Q: What does HSE06 hybrid DFT give for a neutral vacancy on the Co sublattice (V_Co) in Ta₂CoAl₃ [#194] (36 atoms/cell)?
A: The density of electronic states g(E) within roughly 0.4 eV on either side of the Fermi level is 0.510 states/eV per atom.

Q: What does HISS give for Y₂TeSe [#99]?
A: The density of electronic states g(E) within roughly 0.4 eV on either side of the Fermi level is 0.415 states/eV per atom.

Task: estimate the vdW-DF2 result for Cu substituting for Ni (next to 4 Fe, 4 Ni and 4 Pt) in MnFe2Pt2Ni5 [P4/mmm] (10% Cu).
Answer: density of electronic states g(E) within roughly 0.4 eV on either side of the Fermi level 1.285 states/eV per atom, spin polarization around the Fermi energy -12.65 %, net μ_spin per cell 15.93 μB and largest on-site spin moment 2.589 μB

Task: estimate the HSE06 hybrid DFT result for substitutional F on the B site (F_B) (6-fold site) in Ru₂B₃ [#194] (1-in-24 replacement).
Answer: density of electronic states g(E) within roughly 0.4 eV on either side of the Fermi level 0.233 states/eV per atom